MgCa2ZnO4 [Pmm2] by rev-vdW-DF2 => hole mass (harmonic mean over directions) 1.333 m_e
tetragonal TiMo$_{2}$Al$_{2}$ [P4/mbm, #127], -2.4% (110) biaxial strain by PET-OMat-S (machine-learned potential) => energy relative to the unstrained cell 20.00 meV/atom, mean in-plane stress, positive in tension -8.845 GPa